Computed values

| Crystal | Symmetry | System | Theory | Remark | Result |
|---|---|---|---|---|---|
| clean Ge(100)-p(2×2) with buckled dimers | - | Al atom (bonded to 3 C, and to 2 Ge of the surface) of intact adsorbed AlMe3, coverage = 0.78/nm2 | PBEsol ΔSCF on r2SCAN+rVV10 geometries | its lab check passed, but had no case like this; its calibration, in a metal, may not carry over; at best metastable, as a reacted form is lower | core-level Al 2p3/2 binding energy (from the vacuum level of the adsorbate-free surface, calibrated to one measured line) 78.23 eV |
| initially bare Au(111), after adsorbing 20.6 F per nm² | - | reaction HF(g) → F(surface) + 1/2 H2(g), 0.87 nm² cell | RPBE//r2SCAN+rVV10 | r2SCAN+rVV10 missed its lab check; a rebuilt layer, which a real surface needn't reach | mean reaction energy (from zero up to this coverage) 1.38 eV |
| ALD surface step MoCl5* + Si* → MoCl4* + SiCl* on Mo(321) with 5.4 nm⁻² of preadsorbed Si | - | A = 1.11 nm² | harmonic transition-state theory on RPBE//rev-vdW-DF2 | an adsorbed state may be short-lived; it may split as it lands; a lower minimum lies just before the saddle; may be too fast, as any rise to the separated fragments isn't counted | log10 of the forward rate constant in s⁻¹ (200 °C, per site at unit coverages) 12.5; log10 of the forward rate constant in s⁻¹ (300 °C, per site at unit coverages) 12.4; log10 of the forward rate constant in s⁻¹ (400 °C, per site at unit coverages) 12.4 |
| zinc-blende gallium phosphide | F-43m | phosphorus vacancy next to hydrogen in an interstitial position, charge +1, spin 1/2, about Cs symmetry, nucleus: Ga with 3 P at 2.34 to 2.37 Å, with the most spin | DD-PBE0 on HSE06 geometries | this charge is never the stable one; the isotropic part lacks core polarization | isotropic ⁶⁹Ga hyperfine coupling a 1045 MHz; axial ⁶⁹Ga hyperfine coupling b (A∥ = a + 2b) 64.2 MHz |
| monoclinic zirconia | - | fluorine dopant on an oxygen site next to a nitrogen dopant on an oxygen site, charge +1, spin 1/2, on the O site with 3 Zr at a mean 2.09 Å and the O site with 3 Zr at a mean 2.09 Å, about C1 symmetry, nucleus: F with 3 Zr at 2.17 to 2.35 Å, part of the defect, 2.6 Å from the atom with the most spin | HSE06 | this charge is never the stable one; in a test radical the isotropic part was over 25% off the all-electron value | principal ¹⁹F hyperfine value (smallest in size) -4.04 MHz; principal ¹⁹F hyperfine value (middle in size) -5.54 MHz; principal ¹⁹F hyperfine value (largest in size) -12.6 MHz; core-polarization part of the isotropic ¹⁹F hyperfine coupling -0.48 MHz |
| bare C54-phase TiSi2(001) | - | Co atom (bonded to 5 C, and to Si of the surface; one of 2 alike) of intact adsorbed dicobalt hexacarbonyl tert-butylacetylene, coverage = 0.64/nm2 | r2SCAN ΔSCF on r2SCAN+rVV10 geometries | its lab check passed, but had no case like this; the thin slab distorts; the surface is metastable, as it has a lower form; partly dissociated, with a bond stretched by over 18%; its calibration, in a metal, may not carry over; less sure for a transition metal in a compound | core-level Co 2p3/2 binding energy (from the Fermi level, calibrated to one measured line) 779.25 eV |
| cadmium telluride (CdTe) | F-43m | [221] tensile deformation with full transverse and shear relaxation | HSE06 on r2SCAN geometries | the same calculation in r2SCAN missed its lab check | ideal tensile strength (estimated at r2SCAN's peak strain) 6.46 GPa |
| α-alumina | R-3c | magnesium dopant on an aluminum site next to a zinc dopant on an aluminum site, charge +1, spin 3/2, about C1 symmetry, nucleus: O with 3 Al at 1.84 to 1.96 Å and 1 Zn at 1.93 Å, 6.58 Å from the atom with the most spin | r2SCAN on HSE06 geometries | in a test radical the isotropic part was over 25% off the all-electron value | isotropic ¹⁷O hyperfine coupling a -10.4 MHz; axial ¹⁷O hyperfine coupling b (A∥ = a + 2b) -9.33 MHz |
| fluorine-terminated silicon (111) with one Si-F bond per top-layer atom | - | etch step (*Si)2SiF2 + Br2(g) → (*Si)SiBrF2 + *SiBr (Br2 breaking the Si-Si back bond; once the site has reacted with 1 F2), in-plane cell area of 1.15 nm² | HSE06-D3(BJ)//r2SCAN+rVV10 | r2SCAN+rVV10 missed its lab check on barriers; a lower path may exist; an adsorbed atom starts beneath the surface | activation barrier (from the adsorbed state) 0.88 eV; transition-state energy (relative to the separated reactants) 0.63 eV; overall barrier (largest rise from any state to a later one) 0.88 eV |
| second intermediate in the aqueous cleavage of the Si-Si bond of SiF3-SiH(SiH3)2 (a cluster model of silicon) by OH⁻ | - | 3 further explicit waters, etchant at 1 mol/L, associative path; at this point: with the bond broken and a new group on the center | ωB97M-V/SMD//B3LYP-D4 | - | intrinsic atomic orbital charge on the central Si 2.12 e; intrinsic atomic orbital charge on the leaving Si -0.45 e; Si-O Wiberg bond order (new bond) 0.89 |
| an N dangling bond (backed by three Ga) with added H near the interface of HfO2 on GaN(0001) | - | 1.2 Å into the GaN from interface 2, the N face, (000-1), of GaN against HfO2 | HSE06 | one site in one model | net spin moment (charge state 0) 0.00 μB |
| iridium oxide (IrO2) | P4_2/mnm | chromium in an interstitial position | RPBE on r2SCAN geometries | not checked against measurements | solution energy (against bulk Cr) 1.02 eV |
| amorphous Si3N4 with 4.3 F and 4.3 NH per nm² | - | etch step (*N)2(*NH)SiF + HF(g) → (*N)2SiF2···*NH2 (HF adding across the Si-N back bond (to *NH)), at the Si that starts bonded to F at 1.59, N at 1.69, N at 1.80 and N at 1.84 Å, 1.16 nm² cell | RPBE//r2SCAN+rVV10 | r2SCAN+rVV10 missed its lab check on barriers; its edge-sharing tetrahedra may be unusually reactive; one patch of a glass that a learned potential made; one site of one small amorphous model; other bonds change too; the surface is metastable, as it has a lower form | reverse barrier 4.20 eV |
| *Mo(NH3)P → *MoP + *NH3 on β-Mo2N(001) (Mo/N-terminated) | - | - | harmonic transition-state theory on r2SCAN+rVV10//rev-vdW-DF2 | the same calculation in rev-vdW-DF2 missed its lab check on barriers | log10 of the forward rate constant in s⁻¹ (200 °C) 3.7; log10 of the forward rate constant in s⁻¹ (300 °C) 5.2; log10 of the forward rate constant in s⁻¹ (400 °C) 6.3 |
| As-site-doped AlAs (F-43m) with 3.4×10²⁰ C atoms per cm³ (1.56% of that sublattice) | - | periodic dopants in charge state q = 0, undoped lattice parameters from r2SCAN, w/o SOC | r²SCAN | not checked against measurements | dopant scattering potential for holes (rms matrix element times cell volume, between states 0.48 Å⁻¹ apart and 0.13 eV from the band edge) 6 eV Å³ |
| hydroxylated monoclinic HfO2(001), with 7.6 bridging OH per nm² | - | band of the bend of OH bonded to two Hf (the highest in wavenumber of 4 such; one mode per cell) at the reacting site after the step O-H* + HfCl4 → O-HfCl3* + HCl, 1.1 nm² cell | r2SCAN+rVV10 | not checked against measurements; the product may have lower forms | infrared intensity (per cell, field normal to the surface) 0.1 km/mol |
| dissociation of adsorbed CH3OH into adsorbed CH3O and H on CH2CHCH2-precovered Ir(111) (2.9 CH2CHCH2 per nm²) | - | A = 1.03 nm² | harmonic transition-state theory on r2SCAN+rVV10//rev-vdW-DF2 | the same calculation in rev-vdW-DF2 missed its lab check on clean surfaces' barriers | log10 of the forward rate constant in s⁻¹ (200 °C) 8.2; log10 of the forward rate constant in s⁻¹ (300 °C) 8.8; log10 of the forward rate constant in s⁻¹ (400 °C) 9.2; log10 of the backward rate constant in s⁻¹ (300 °C, per site at unit coverages) 7.1 |
| amorphous oxide with a metal composition of In:Ga:Zn = 1:4:1 | - | O atom (of a hydroxyl; neighbours In at 2.11 Å (which has 5 O), In at 2.17 Å (5 O); H at 0.974 Å; 0.97 Å from the defect) at interstitial H (charge -1; as a hydroxyl; nearest metals Ga at 2.5 Å, In at 2.7 Å, In at 2.8 Å, In at 3.2 Å and Ga at 3.2 Å) | r2SCAN ΔSCF | a learned potential made the glass; metals trap two of the electrons, and in HSE06 such forms are almost never as stable as charge +1; without the cell's charged background, about 0.2 eV higher per unit of positive charge | core-level O 1s binding-energy shift (relative to its element's mean in the defect-free film) 0.62 eV |
| fluorine ingress at the (110) face of niobium | - | F areal density 1.6 nm⁻², from the energetically preferred site in the top 2.15 Å to that 2.15–4.3 Å below the surface | rev-vdW-DF2 | not checked against measurements; a lower minimum on the outer side makes the barrier from there higher | overall barrier (without zero-point energy) 0.00 eV; zero-point correction to the barrier -0.01 eV; rate prefactor (300 °C) 4.3e+12 s⁻¹ |
| a-InZnO (In:Zn = 5:1) | - | In atom (bonded to 6 O; 2.95 Å from the defect) at interstitial H (charge -1; as a hydroxyl; nearest metals In at 2.6 Å, In at 2.6 Å, In at 2.7 Å, Zn at 2.9 Å and In at 2.9 Å) | LAK on r2SCAN geometries | such values missed their lab check, which had only other elements; a learned potential made the glass; it may ionize in a larger cell; metals trap two of the electrons, and in HSE06 such forms are almost never as stable as charge +1; includes a lasting rearrangement of the glass | quadrupole coupling C_Q of ¹¹⁵In -115 MHz |
| a shorted capacitor of polar (Pca21) Hf0.5Zr0.5O2 (001) between N-ended TiN(111) electrodes | - | 8 cation planes thick, ordered alloy, rock-salt TiN strained to fit the film, abrupt single-domain model, polarization counted from cubic fluorite, with 1/2 O added for each outermost cation at its top interface, polarized toward the top interface | LDA on r2SCAN+rVV10 geometries | not checked against measurements; an electrode reconstructed | out-of-plane electric field in the film (negative if it opposes the polarization) 2.1 MV/cm |
| GaF3 + PH3 → Ga(PH2)F2 + HF (gas-phase protonolysis) | - | - | transition-state theory with Eckart tunneling on r2SCAN-D4//ωB97X-D3(BJ) | the same calculation in ωB97M-V missed its lab check on rates | log10 of the rate constant in cm³ molecule⁻¹ s⁻¹ (100 °C, high-pressure limit) -15.6; log10 of the rate constant in cm³ molecule⁻¹ s⁻¹ (200 °C, high-pressure limit) -15.1; log10 of the rate constant in cm³ molecule⁻¹ s⁻¹ (300 °C, high-pressure limit) -14.7; log10 of the rate constant in cm³ molecule⁻¹ s⁻¹ (400 °C, high-pressure limit) -14.4 |
| a-InZnO (In:Zn = 1:2) | - | Zn atom (with a share of the trapped electrons; neighbours O at 1.87, 2.04 and 2.07 Å; nearest metal Zn at 2.41 Å; 1.91 Å from the defect) at an O vacancy with one H 2.9 Å away (charge -1; as H on metal; the missing O was bonded to 1 In and 3 Zn; the metals nearest to the vacant site are Zn at 1.5 Å, Zn at 1.6 Å, Zn at 1.9 Å, In at 2.7 Å and In at 2.9 Å) | HSE06 ΔSCF on r2SCAN geometries | not checked against measurements; a learned potential made the glass; metals trap two of the electrons, and in HSE06 such forms are almost never as stable as charge +1; without the cell's charged background, about 0.2 eV higher per unit of positive charge | core-level Zn 2p binding-energy shift (relative to its element's mean in the defect-free film) 0.15 eV |
| bare Rh(111) slab | - | C atom (bonded to O and Co; one of 2 alike) of intact adsorbed dicobalt hexacarbonyl tert-butylacetylene, coverage = 1.01/nm2 | r2SCAN on r2SCAN+rVV10 geometries | partly dissociated, with a bond stretched by over 18%; at best metastable, as a reacted form is lower | Bader charge of C (with the core hole, counting its charge) 0.33 e; range of the initial-state C 1s shifts over the like atoms (highest less lowest) 0.26 eV |